F-covered Si(100)-p(2×1) with all dimers doubly occupied (one F per dimer Si), surface Si atom (bonded to F and Si, and to F and Cl of the adsorbate; 0.7 Å below the adsorbate-free surface's top heavy atom) beside reacted ClF3 (split into Cl (on Si) and 3 × F (on Si)), surface concentration Γ = 0.85 nm⁻² | r2SCAN ΔSCF on r2SCAN+rVV10 geometries (remark: other products may be lower) | core-level Si 2p3/2 binding energy (from the vacuum level of the adsorbate-free surface, calibrated to one measured line) 108.59 eV | core-level Si 2p3/2 binding-energy shift (relative to the substrate's own line) 3.05 eV | initial-state part of the Si 2p3/2 shift (relative to the substrate's own line) 1.73 eV | final-state (screening) part of the Si 2p3/2 shift (relative to the substrate's own line) 1.32 eV